ordered TiSi₀.₆₂₅Ge₀.₃₇₅ (space group P2/m) (+3% uniaxial strain along [001]) was studied in r²SCAN, where its D(E) averaged from about 0.4 eV below to about 0.4 eV above EF equals 0.505 states/eV per atom.
As1 Au1 Br1 Sb1 (space group P3m1) (at 2 GPa) was studied in PBE, where its D(E) averaged from about 0.4 eV below to about 0.4 eV above EF equals 0.466 states/eV per atom.
Within TPSS, C1 Hf3 N5 Zr3 (space group Cm) (+3% uniaxial strain along [100]) is found to have a D(E) averaged from about 0.4 eV below to about 0.4 eV above EF of 0.271 states/eV per atom, a strain-induced change in total energy of 12.62 meV/atom and a uniaxial stress (tension positive) of 10.77 GPa.
Within PBE+D3(BJ), Na2KTe3 (space group P-62m) is found to have a D(E) averaged from about 0.4 eV below to about 0.4 eV above EF of 0.429 states/eV per atom.
Ga4 Na9 (space group Cmcm) (-3% biaxial strain in the (001) plane) was studied in r²SCAN, where its D(E) averaged from about 0.4 eV below to about 0.4 eV above EF equals 0.407 states/eV per atom and its average in-plane stress (tensile positive) equals -1.585 GPa.
Within r²SCAN, ordered Hf₀.₅Ti₀.₅N (space group P4/mmm) is found to have a D(E) averaged from about 0.4 eV below to about 0.4 eV above EF of 0.373 states/eV per atom.
Within optB88-vdW, TaNbC2 (space group P-6) is found to have a D(E) averaged from about 0.4 eV below to about 0.4 eV above EF of 0.584 states/eV per atom.
Cu3 P1 S4 (space group Pm) was studied in PBEsol, where its D(E) averaged from about 0.4 eV below to about 0.4 eV above EF equals 0.357 states/eV per atom and its energy relative to the Pmn21 ordering equals 112.1 meV/atom.
Within LDA, Ag9 Au1 In2 (space group Cmmm) is found to have a D(E) averaged from about 0.4 eV below to about 0.4 eV above EF of 0.293 states/eV per atom.
Cl9 Cs1 W3 (space group P3̄) was studied in r²SCAN (remark: doubtful: the average over energy may be far from the value at the Fermi level itself, and can even change the other way), where its D(E) averaged from about 0.4 eV below to about 0.4 eV above EF equals 0.358 states/eV per atom.
Co3 Pd1 (space group P3̄m1) (+1.5% uniaxial strain along [0001]) was studied in PBEsol (remark: doubtful), where its D(E) averaged from about 0.4 eV below to about 0.4 eV above EF equals 1.052 states/eV per atom and its near-EF spin polarization equals -59.22 %.
NbCu5 (space group R-3c) was studied in RPBE, where its D(E) averaged from about 0.4 eV below to about 0.4 eV above EF equals 0.575 states/eV per atom.
Within PBEsol, LiFe6Ge4 (space group R-3m) (-1.5% biaxial strain in the (0001) plane) (remark: doubtful: the average over energy may be far from the value at the Fermi level itself, and can even change the other way) is found to have a D(E) averaged from about 0.4 eV below to about 0.4 eV above EF of 0.721 states/eV per atom and a near-EF spin polarization of -52.26 %.
Within r²SCAN+rVV10, ScBN2 (space group P-62m) is found to have a D(E) averaged from about 0.4 eV below to about 0.4 eV above EF of 0.210 states/eV per atom.
Ag1 Al1 Cu2 (space group Imm2) (-0.8% uniaxial strain along [001]) was studied in PBEsol, where its D(E) averaged from about 0.4 eV below to about 0.4 eV above EF equals 0.289 states/eV per atom and its uniaxial stress (tension positive) equals -0.685 GPa.
Within PBEsol, As1 Ga1 In1 Sb1 (space group Cm) is found to have a D(E) averaged from about 0.4 eV below to about 0.4 eV above EF of 0.085 states/eV per atom.